Computed values

gaseous LaCl3(py)⁺, doublet, cation of: trichloro(pyridine)lanthanum; ωB97X-D3(BJ); Hirshfeld charge on the La atom 0.96 e; least positive Hirshfeld charge on one Cl atom -0.27 e; most positive Hirshfeld charge on one Cl atom -0.05 e; Hirshfeld charge on the pyridine ligand 0.42 e; Hirshfeld spin population on the La atom 0.01; lowest Hirshfeld spin population on one Cl atom 0.00
gaseous La(NH2)(OEt)2⁻, doublet, anion of: amidodiethoxolanthanum; ωB97X-D3(BJ); Hirshfeld charge on the La atom 0.25 e; Hirshfeld charge on the amido ligand -0.39 e; Hirshfeld charge on each ethoxo ligand -0.43 e; Hirshfeld spin population on the La atom 0.95; Hirshfeld spin population on the amido ligand 0.01; Hirshfeld spin population on each ethoxo ligand 0.02